Relaxed structures from a DFT study of an O vacancy near the interface of amorphous La2O3 on amorphous SiO2

They can include metastable forms and reference structures, such as a clean host or a free molecule. Learned potentials proposed many of the starting structures, and made any amorphous part.

A periodic cell (La36O123Si35, charge +2), relaxed in HSE06:
194
Lattice="11 0 0 0 11 0 0 0 26.0342" pbc="T T T"
La 4.926 10.334 0.154
La 1.354 0.856 0.32
O 4.769 5.708 0.261
O 5.888 8.053 0.312
O 1.034 8.064 0.45
O 2.796 3.38 0.718
O 7.446 10.905 0.691
La 8.722 2.977 0.754
O 10.022 0.376 0.915
O 0.183 3.282 0.86
La 10.344 6.3 0.901
O 3.026 10.618 1.131
O 6.158 3.159 1.42
La 2.803 6.771 1.433
O 8.667 4.898 2.176
La 7.43 8.854 2.403
O 9.569 7.895 2.535
O 5.395 10.361 2.45
La 6.262 5.227 2.612
O 0.975 5.889 2.626
O 8.661 2.092 2.918
O 1.436 1.241 2.952
La 2.47 3.45 3.144
La 6.445 1.323 3.199
O 4.006 5.426 3.287
O 2.879 8.214 3.311
La 10.23 0.309 3.386
La 3.089 10.634 3.48
O 4.23 2.083 3.796
O 6.375 7.474 3.931
La 0.277 7.513 4.115
O 8.116 10.251 4.197
La 9.145 4.008 4.308
O 6.81 4.129 4.509
O 0.619 9.826 4.634
La 4.116 7.214 4.872
O 10.329 1.997 5.117
O 2.474 3.584 5.529
O 6.431 1.411 5.564
O 10.199 5.699 5.641
La 5.026 3.107 5.8
O 1.951 7.256 6.004
La 7.382 8.735 6.001
O 3.013 10.856 6.02
La 1.323 1.578 6.153
La 8.548 1.151 6.527
O 5.216 8.364 6.731
La 1.308 5.193 6.915
La 1.373 9.372 6.931
O 8.591 3.236 7.533
O 10.586 10.95 7.454
O 7.375 10.449 7.585
O 8.785 8.001 7.658
La 8.71 5.728 7.816
La 4.827 10.559 7.761
O 1.194 2.871 8.001
O 4.84 2.14 8.071
O 6.251 5.182 8.175
O 2.717 9.892 8.636
O 10.829 5.456 8.693
O 2.847 5.506 8.762
La 6.826 3.149 9.118
La 4.79 6.887 9.102
La 9.297 9.835 9.115
La 3.062 3.053 9.417
La 10.393 3.121 9.482
O 5.147 9.236 9.784
O 8.867 1.379 9.931
O 8.503 4.597 10.107
La 1.153 6.274 10.524
O 0.026 8.58 10.477
O 1.143 3.839 10.819
O 2.612 1.319 10.909
La 2.828 9.937 10.889
O 6.092 6.662 11.114
O 3.192 7.353 11.129
O 8.424 9.863 11.341
O 6.432 2.494 11.438
O 4.095 3.892 11.507
La 6.333 8.913 11.717
La 8.422 1.202 12.111
La 7.948 5.422 12.134
Si 5.33 3.236 12.351
O 4.812 10.596 12.433
La 1.975 2.684 12.63
O 10.696 6.374 12.649
La 10.208 8.828 12.629
La 4.213 6.162 12.836
O 10.981 1.55 12.921
O 1.51 9.732 13.008
O 5.959 4.497 13.134
O 8.787 3.419 13.159
O 4.593 2.143 13.348
O 1.947 5.144 13.257
O 8.154 7.633 13.339
Si 4.685 0.542 13.713
Si 0.556 5.708 13.859
O 5.671 7.723 13.889
O 9.423 10.798 13.873
Si 10.532 0.865 14.335
O 3.237 0.299 14.411
Si 1.98 10.252 14.452
Si 9.398 3.548 14.646
O 10.696 4.545 14.606
Si 7.121 7.782 14.598
O 5.999 0.376 14.668
O 0.91 6.878 14.976
O 0.775 0.136 15.116
O 9.891 2.103 15.21
O 2.457 8.966 15.327
O 7.345 9.21 15.333
O 3.497 6.439 15.447
O 8.228 4.154 15.608
O 7.43 6.645 15.713
Si 2.196 7.444 15.775
Si 6.659 10.541 15.908
O 5.629 4.854 16.175
Si 7.234 5.184 16.361
Si 4.216 5.487 16.616
O 7.764 0.41 16.704
O 5.45 10.169 16.912
O 3.111 4.357 16.962
O 2.082 7.447 17.387
O 0.995 2.908 17.722
O 7.619 5.147 17.946
O 4.452 6.462 17.882
Si 8.299 1.141 18.037
O 9.906 1.344 18.048
O 7.576 2.578 18.206
Si 2.407 3.543 18.172
Si 3.316 7.481 18.451
Si 5.223 9.876 18.477
O 3.442 2.374 18.57
O 3.934 8.938 18.634
Si 10.769 2.54 18.719
O 9.783 3.82 18.894
Si 8.164 3.934 18.875
O 6.568 9.168 19.084
O 4.903 0.263 19.249
O 7.953 0.322 19.378
O 2.022 4.5 19.432
Si 3.806 1.326 19.74
O 2.814 6.952 19.865
Si 7.646 9.907 20.051
O 2.476 0.544 20.226
O 0.367 2.118 20.174
O 7.664 4.054 20.411
O 9.068 9.178 20.352
Si 2.549 5.527 20.556
Si 1.136 0.979 21.034
O 4.424 2.208 20.957
O 3.934 4.88 21.086
O 0.113 10.752 21.189
O 0.37 8.162 21.321
Si 10.309 9.377 21.4
O 6.83 10.132 21.428
Si 4.457 3.559 21.827
O 1.549 5.882 21.793
Si 7.514 3.788 21.985
Si 1.391 7.419 22.335
O 5.936 3.826 22.386
O 2.918 8.031 22.352
O 1.668 1.535 22.467
O 8.074 2.328 22.478
O 8.221 4.978 22.81
O 9.641 9.397 22.87
Si 6.362 10.023 22.933
O 3.54 3.349 23.158
O 4.825 9.599 23.218
Si 3.918 8.293 23.566
O 6.491 0.469 23.653
Si 2.493 2.192 23.688
O 7.232 8.921 23.726
Si 7.645 1.611 23.877
O 0.903 7.66 23.859
O 4.887 7.072 23.983
Si 8.807 8.669 24.015
O 9.071 7.093 24.14
Si 8.38 5.622 24.277
O 1.372 2.959 24.609
O 8.882 0.869 24.655
O 3.379 1.329 24.724
O 0.962 10.2 24.845
O 7.066 2.695 24.888
O 3.101 8.627 24.949
O 6.929 5.864 24.998
Si 1.393 8.701 25.055
O 9.269 4.807 25.303
Si 5.639 6.763 25.407
O 9.128 9.305 25.472
La 4.945 3.419 25.57
O 1.415 5.448 25.861
Si 1.401 3.872 26.003
Si 8.868 10.845 25.962

A periodic cell (La36O123Si35, charge +1, net moment 1 μB), relaxed in HSE06:
194
Lattice="11 0 0 0 11 0 0 0 26.0342" pbc="T T T"
Si 1.359 3.879 0.046
O 4.633 5.757 0.073
La 4.893 10.407 0.132
O 5.736 8.101 0.297
La 1.345 0.883 0.443
O 0.959 8.15 0.36
O 7.412 10.852 0.636
La 8.709 3.007 0.759
O 2.717 3.341 0.834
O 9.981 0.411 0.876
O 0.101 3.265 0.851
La 10.315 6.408 0.913
O 2.99 10.493 1.136
La 2.786 6.945 1.378
O 6.066 3.267 1.52
O 8.724 4.938 2.178
O 9.502 8.086 2.543
La 7.326 9.004 2.495
O 5.358 10.545 2.476
La 6.377 5.39 2.635
O 0.915 6.054 2.607
O 8.581 2.083 2.883
O 4.048 5.627 2.936
O 1.382 1.094 2.995
La 10.131 0.219 3.329
La 6.316 1.54 3.333
La 2.703 3.724 3.304
O 2.73 8.236 3.381
La 3.079 10.56 3.493
O 6.328 7.531 3.965
O 4.117 2.252 4.117
La 0.224 7.58 4.159
La 9.291 3.967 4.278
O 8.031 10.249 4.361
O 6.923 4.305 4.52
O 0.479 9.898 4.783
La 3.985 7.06 4.934
O 10.223 1.819 5.067
O 6.524 1.631 5.612
O 3.411 4.821 5.552
O 10.132 5.71 5.657
La 1.292 1.448 5.877
O 3.01 10.742 6.029
La 5.309 3.499 6.116
O 1.809 7.332 6.056
La 7.32 8.567 6.063
La 8.516 0.998 6.464
La 1.389 5.172 6.824
O 5.183 8.17 6.847
La 1.319 9.387 7.031
O 8.712 3.121 7.541
O 10.579 0.005 7.621
O 7.304 10.338 7.58
O 1.416 2.809 7.721
O 8.753 7.907 7.749
La 8.769 5.612 7.792
La 4.804 10.506 7.764
O 6.239 4.946 8.043
O 4.958 2.034 8.198
O 10.878 5.297 8.646
O 2.747 9.845 8.683
O 2.87 5.436 8.817
La 4.81 6.801 9.057
La 9.27 9.766 9.139
La 6.972 2.948 9.193
La 10.51 2.909 9.239
La 3.136 2.969 9.357
O 5.155 9.159 9.802
O 8.872 1.355 9.972
O 8.548 4.497 10.097
La 1.167 6.122 10.475
O 0.008 8.511 10.469
O 1.147 3.701 10.72
O 2.639 1.24 10.872
La 2.87 9.843 10.905
O 6.129 6.589 11.083
O 3.196 7.28 11.127
O 8.451 9.828 11.375
O 6.492 2.405 11.503
O 4.143 3.813 11.485
La 6.359 8.85 11.697
La 8.004 5.348 12.096
La 8.506 1.162 12.167
Si 5.364 3.173 12.361
O 4.84 10.536 12.436
La 1.993 2.604 12.554
O 10.675 6.277 12.634
La 10.241 8.754 12.621
La 4.242 6.095 12.789
O 0.011 1.487 12.969
O 1.524 9.696 13.029
O 5.989 4.442 13.132
O 8.815 3.377 13.205
O 1.946 5.069 13.19
O 8.173 7.588 13.336
O 4.598 2.09 13.35
Si 4.717 0.49 13.708
Si 0.57 5.633 13.826
O 5.684 7.678 13.87
O 9.48 10.721 13.928
O 3.285 0.229 14.431
Si 10.577 0.802 14.385
Si 2.016 10.201 14.469
O 6.048 0.348 14.647
O 10.741 4.487 14.635
Si 7.131 7.74 14.583
Si 9.437 3.5 14.682
O 0.945 6.824 14.919
O 0.83 0.09 15.164
O 9.921 2.048 15.245
O 2.492 8.903 15.328
O 7.343 9.162 15.345
O 3.52 6.37 15.416
O 8.275 4.114 15.653
O 7.435 6.602 15.701
Si 2.221 7.375 15.741
Si 6.693 10.52 15.897
O 5.653 4.793 16.176
Si 7.255 5.149 16.363
Si 4.24 5.438 16.599
O 7.804 0.398 16.681
O 5.475 10.2 16.909
O 3.128 4.32 16.963
O 2.091 7.362 17.355
O 0.99 2.894 17.73
O 4.478 6.434 17.85
Si 8.3 1.145 18.022
O 7.623 5.152 17.953
O 9.908 1.336 18.095
O 7.585 2.587 18.185
Si 2.397 3.54 18.179
Si 3.331 7.445 18.411
Si 5.202 9.874 18.459
O 3.425 2.378 18.613
O 3.917 8.92 18.552
Si 10.771 2.545 18.744
O 9.783 3.824 18.903
Si 8.164 3.937 18.88
O 6.529 9.158 19.092
O 4.858 0.241 19.253
O 7.889 0.335 19.346
O 1.989 4.53 19.404
Si 3.787 1.317 19.771
O 2.857 6.943 19.843
Si 7.614 9.921 20.031
O 0.382 2.16 20.203
O 2.456 0.546 20.265
O 9.05 9.207 20.286
O 7.66 4.059 20.411
Si 2.522 5.537 20.546
O 4.423 2.185 20.986
Si 1.123 1.005 21.073
O 3.865 4.84 21.105
O 0.343 8.208 21.243
O 0.073 10.797 21.176
Si 10.275 9.414 21.349
O 6.835 10.169 21.419
O 1.511 5.937 21.757
Si 4.426 3.541 21.855
Si 7.483 3.829 21.991
Si 1.36 7.486 22.276
O 2.883 8.098 22.276
O 5.905 3.867 22.367
O 1.655 1.539 22.511
O 8.04 2.382 22.51
O 8.17 5.027 22.814
O 9.585 9.433 22.801
Si 6.328 10.088 22.914
O 4.78 9.683 23.14
O 3.54 3.313 23.197
Si 3.883 8.373 23.493
O 6.427 0.537 23.624
O 7.194 9.003 23.737
Si 2.477 2.179 23.753
O 0.857 7.765 23.784
Si 7.579 1.667 23.9
O 4.891 7.178 23.876
Si 8.775 8.715 23.97
O 9.04 7.142 24.059
Si 8.338 5.689 24.276
O 8.82 0.907 24.641
O 1.383 2.981 24.664
O 3.367 1.323 24.797
O 0.961 10.322 24.808
O 6.986 2.726 24.931
O 3.057 8.685 24.87
O 6.905 5.984 25.005
Si 1.349 8.808 24.986
O 9.221 4.885 25.313
Si 5.559 6.834 25.336
O 9.162 9.337 25.409
La 4.858 3.474 25.674
O 1.384 5.454 25.927
Si 8.84 10.855 25.926

A periodic cell (La36O123Si35), relaxed in HSE06:
194
Lattice="11 0 0 0 11 0 0 0 26.0342" pbc="T T T"
Si 1.339 3.877 0.038
La 4.901 10.401 0.135
O 5.693 8.084 0.27
O 0.957 8.156 0.333
La 1.342 0.881 0.45
O 7.412 10.819 0.618
La 8.69 3.002 0.784
O 0.078 3.257 0.831
O 2.692 3.338 0.829
O 9.976 0.408 0.861
La 10.307 6.419 0.905
O 2.995 10.469 1.105
La 2.788 6.951 1.363
O 6.092 3.271 1.547
O 8.752 4.933 2.189
O 9.492 8.108 2.522
La 7.321 9.002 2.515
O 5.362 10.556 2.473
O 0.909 6.072 2.572
La 6.429 5.357 2.751
O 1.362 1.054 2.921
O 8.584 2.061 2.896
O 4.081 5.671 2.925
La 10.134 0.187 3.321
La 2.722 3.771 3.323
O 2.716 8.235 3.348
La 6.319 1.532 3.399
La 3.053 10.543 3.479
O 6.356 7.519 4.003
O 4.124 2.293 4.155
La 0.23 7.571 4.155
La 9.457 3.937 4.266
O 8.024 10.232 4.371
O 6.976 4.23 4.58
O 0.516 9.879 4.721
La 3.985 7.104 4.939
O 10.227 1.754 5.078
O 3.509 4.912 5.605
O 6.462 1.543 5.683
O 10.083 5.752 5.655
La 1.342 1.536 5.826
O 3.111 10.707 5.949
O 1.791 7.363 6.044
La 7.313 8.536 6.092
La 5.32 3.493 6.15
La 8.522 0.96 6.473
La 1.409 5.185 6.813
O 5.184 8.139 6.873
La 1.339 9.485 6.978
O 8.712 3.068 7.572
O 7.3 10.312 7.608
O 10.462 10.865 7.646
La 4.814 10.547 7.715
O 1.414 2.778 7.751
La 8.76 5.558 7.76
O 8.633 7.829 7.838
O 6.249 4.915 8.072
O 4.952 2.023 8.238
O 10.876 5.264 8.638
O 2.736 10.01 8.671
O 2.898 5.402 8.852
La 4.832 6.771 9.035
La 6.98 2.908 9.217
La 9.223 9.691 9.157
La 10.513 2.902 9.257
La 3.126 2.957 9.374
O 5.124 9.148 9.813
O 8.869 1.35 10.015
O 8.552 4.468 10.116
La 1.155 6.122 10.456
O 10.987 8.451 10.505
O 1.14 3.701 10.75
O 2.645 1.244 10.93
La 2.89 9.854 10.879
O 6.122 6.573 11.094
O 3.181 7.282 11.132
O 8.44 9.816 11.425
O 6.494 2.4 11.537
O 4.144 3.81 11.518
La 6.345 8.838 11.689
La 8.006 5.332 12.091
La 8.506 1.143 12.19
Si 5.367 3.173 12.39
O 4.853 10.543 12.438
La 1.989 2.605 12.578
La 10.244 8.735 12.64
O 10.674 6.255 12.651
La 4.236 6.092 12.767
O 0.003 1.481 12.989
O 1.532 9.698 13.034
O 8.82 3.372 13.225
O 5.993 4.443 13.157
O 1.956 5.06 13.226
O 4.604 2.091 13.384
O 8.173 7.565 13.351
Si 4.727 0.488 13.713
Si 0.573 5.621 13.841
O 5.676 7.679 13.876
O 9.492 10.703 13.969
Si 10.584 0.794 14.405
O 3.307 0.211 14.452
Si 2.027 10.198 14.471
O 6.066 0.342 14.646
Si 7.123 7.728 14.584
Si 9.443 3.492 14.697
O 10.748 4.48 14.664
O 0.94 6.821 14.932
O 0.852 0.096 15.178
O 9.927 2.041 15.269
O 2.493 8.897 15.337
O 3.522 6.365 15.42
O 7.344 9.146 15.357
O 8.281 4.107 15.671
O 7.419 6.595 15.714
Si 2.222 7.369 15.742
Si 6.701 10.511 15.894
O 5.652 4.773 16.187
Si 7.252 5.14 16.368
Si 4.24 5.429 16.596
O 7.813 0.386 16.683
O 5.478 10.206 16.907
O 3.125 4.313 16.961
O 2.093 7.353 17.358
O 0.994 2.878 17.732
O 4.482 6.423 17.848
Si 8.303 1.14 18.02
O 7.621 5.149 17.96
O 9.911 1.324 18.104
O 7.591 2.584 18.175
Si 2.398 3.534 18.177
Si 3.337 7.436 18.407
O 3.923 8.912 18.546
Si 5.203 9.871 18.453
O 3.429 2.377 18.617
Si 10.774 2.536 18.746
O 9.789 3.819 18.895
Si 8.169 3.931 18.877
O 6.532 9.155 19.083
O 4.854 0.234 19.252
O 7.88 0.34 19.345
O 1.981 4.528 19.396
Si 3.786 1.311 19.773
O 2.865 6.934 19.839
Si 7.617 9.92 20.022
O 0.382 2.157 20.208
O 2.45 0.54 20.255
O 9.057 9.21 20.256
O 7.67 4.046 20.408
Si 2.521 5.529 20.541
O 4.421 2.174 20.99
Si 1.125 1 21.076
O 3.86 4.825 21.094
O 0.337 8.201 21.216
O 0.073 10.793 21.174
Si 10.273 9.408 21.334
O 6.847 10.159 21.412
O 1.506 5.935 21.745
Si 4.423 3.533 21.858
Si 7.484 3.822 21.99
O 2.872 8.105 22.245
O 5.905 3.866 22.349
Si 1.354 7.487 22.259
O 1.666 1.535 22.506
O 8.037 2.378 22.511
O 8.168 5.022 22.806
O 9.567 9.416 22.775
Si 6.321 10.092 22.904
O 4.77 9.69 23.095
O 3.538 3.314 23.196
Si 3.876 8.381 23.461
O 6.411 0.545 23.602
O 7.184 9.016 23.738
Si 2.479 2.18 23.759
O 4.893 7.19 23.827
O 0.846 7.772 23.76
Si 7.568 1.663 23.902
O 9.016 7.136 24.042
Si 8.765 8.71 23.959
Si 8.317 5.684 24.274
O 8.807 0.888 24.624
O 1.374 2.979 24.651
O 3.372 1.326 24.796
O 3.05 8.688 24.833
O 0.957 10.329 24.777
O 6.971 2.716 24.934
O 6.876 5.976 24.982
Si 1.345 8.818 24.964
O 9.194 4.886 25.315
Si 5.525 6.823 25.301
O 9.177 9.329 25.388
La 4.849 3.467 25.733
O 1.359 5.45 25.907
Si 8.841 10.842 25.915
O 4.567 5.747 26.024

A periodic cell (La36O123Si35, charge -1, net moment 1 μB), relaxed in HSE06:
194
Lattice="11 0 0 0 11 0 0 0 26.0342" pbc="T T T"
Si 1.348 3.911 0.047
O 4.649 5.724 0.107
La 4.813 10.473 0.172
O 5.792 8.05 0.369
O 0.927 8.155 0.371
La 1.366 0.899 0.504
O 7.435 10.9 0.696
La 8.714 3.098 0.799
O 0.091 3.284 0.835
O 10.02 0.395 0.871
O 2.68 3.358 0.853
La 10.312 6.42 0.985
O 2.903 10.371 1.179
La 2.783 6.96 1.404
O 6.238 3.424 1.575
O 8.727 4.966 2.264
La 7.286 9.038 2.447
O 5.323 10.469 2.519
La 6.39 5.554 2.594
O 0.927 6.092 2.619
O 9.474 8.091 2.596
O 8.611 2.071 2.824
O 4.038 5.616 2.939
O 1.413 1.084 3.065
La 6.307 1.539 3.12
La 10.102 0.195 3.332
La 2.747 3.677 3.338
O 2.727 8.214 3.421
La 3.091 10.495 3.521
O 6.247 7.682 3.932
O 4.265 2.276 4.169
La 0.16 7.51 4.226
O 8.003 10.276 4.386
La 9.005 3.863 4.466
O 6.824 4.811 4.656
O 0.408 9.849 4.828
La 3.998 7.038 4.95
O 10.169 1.741 5.075
O 7.018 2.14 5.276
O 3.418 4.801 5.54
O 10.156 5.606 5.692
La 1.242 1.33 5.887
La 5.375 3.559 6.04
La 7.378 8.53 5.983
O 1.792 7.273 6.066
O 2.959 10.65 6.081
La 8.499 0.952 6.473
La 1.386 5.087 6.775
O 5.229 8.084 6.855
La 1.179 9.268 7.078
O 8.774 3.172 7.517
O 9.16 8.067 7.456
O 7.207 10.287 7.473
O 10.647 0.187 7.654
O 1.486 2.762 7.685
La 4.756 10.313 7.784
La 8.863 5.731 7.892
O 5.057 2.002 8.058
O 6.275 4.981 8.111
O 10.928 5.247 8.643
O 2.743 9.461 8.644
O 2.903 5.303 8.829
La 4.808 6.735 9.05
La 10.54 2.774 9.11
La 7.011 2.972 9.14
La 9.294 9.777 9.169
La 3.211 2.876 9.263
O 5.187 9.057 9.776
O 8.858 1.302 9.886
O 8.606 4.402 10.115
La 1.224 5.903 10.49
O 0.162 8.97 10.466
O 1.181 3.577 10.662
O 2.651 1.12 10.753
La 2.662 9.693 10.869
O 5.996 6.499 11.161
O 3.115 7.197 11.158
O 4.139 3.732 11.446
O 8.428 9.927 11.4
O 6.492 2.348 11.451
La 6.379 8.8 11.65
La 8.025 5.392 12.008
La 8.537 1.196 12.11
Si 5.373 3.113 12.321
O 4.794 10.42 12.443
La 2.05 2.49 12.466
O 10.726 6.284 12.624
La 10.201 8.77 12.564
La 4.269 6.044 12.787
O 0.038 1.475 12.973
O 5.983 4.366 13.119
O 1.485 9.646 13.088
O 8.824 3.408 13.196
O 1.929 4.964 13.188
O 4.604 2.007 13.292
O 8.181 7.592 13.369
Si 4.697 0.411 13.677
Si 0.585 5.606 13.821
O 5.683 7.656 13.894
O 9.472 10.731 13.928
O 3.261 0.212 14.427
Si 10.574 0.803 14.383
Si 1.993 10.185 14.501
O 6.014 0.297 14.646
Si 7.128 7.727 14.595
Si 9.428 3.514 14.673
O 10.704 4.533 14.674
O 0.993 6.792 14.915
O 0.815 0.091 15.193
O 9.925 2.061 15.233
O 3.545 6.372 15.44
O 2.483 8.909 15.392
O 7.337 9.136 15.394
O 8.261 4.084 15.673
O 7.432 6.588 15.721
Si 2.236 7.364 15.755
Si 6.673 10.5 15.899
O 5.651 4.772 16.194
Si 7.253 5.133 16.366
Si 4.249 5.435 16.616
O 7.776 0.406 16.673
O 5.466 10.192 16.933
O 3.13 4.326 16.986
O 2.096 7.329 17.373
O 0.992 2.893 17.72
O 4.492 6.423 17.875
Si 8.287 1.142 18.01
O 7.612 5.146 17.963
O 9.896 1.336 18.071
O 7.574 2.581 18.198
Si 2.391 3.542 18.191
Si 3.333 7.425 18.43
Si 5.19 9.865 18.478
O 3.414 2.377 18.626
O 3.909 8.905 18.574
Si 10.762 2.543 18.718
O 9.782 3.827 18.871
Si 8.162 3.933 18.882
O 6.513 9.155 19.126
O 4.838 0.234 19.266
O 7.894 0.323 19.333
O 1.972 4.525 19.419
Si 3.776 1.317 19.787
O 2.859 6.925 19.862
Si 7.599 9.932 20.056
O 0.362 2.162 20.18
O 2.439 0.552 20.274
O 9.028 9.207 20.319
O 7.692 4.053 20.419
Si 2.498 5.528 20.573
O 4.422 2.182 20.991
Si 1.101 1.022 21.072
O 3.823 4.819 21.147
O 0.054 10.812 21.163
O 0.33 8.229 21.265
Si 10.259 9.432 21.378
O 6.816 10.22 21.43
O 1.471 5.947 21.762
Si 4.426 3.527 21.886
Si 7.497 3.821 22.002
O 5.914 3.88 22.333
Si 1.342 7.495 22.303
O 2.877 8.074 22.297
O 1.615 1.587 22.495
O 8.037 2.367 22.509
O 8.194 5.011 22.82
O 9.572 9.493 22.825
Si 6.294 10.129 22.927
O 4.751 9.694 23.114
O 3.57 3.264 23.23
Si 3.868 8.385 23.522
O 6.385 0.581 23.631
O 7.17 9.052 23.738
Si 2.444 2.18 23.767
O 0.829 7.79 23.797
Si 7.572 1.678 23.921
O 4.88 7.208 23.933
O 9.009 7.179 23.964
Si 8.748 8.75 23.976
Si 8.346 5.723 24.267
O 8.8 0.881 24.635
O 1.377 3.031 24.651
O 3.269 1.256 24.787
O 0.92 10.343 24.83
O 7.018 2.772 24.926
O 3.02 8.714 24.87
O 6.915 6.008 24.98
Si 1.318 8.834 25.013
O 9.251 4.971 25.318
Si 5.562 6.811 25.382
O 9.118 9.335 25.432
La 4.866 3.337 25.804
O 1.375 5.485 25.936
Si 8.845 10.872 25.951
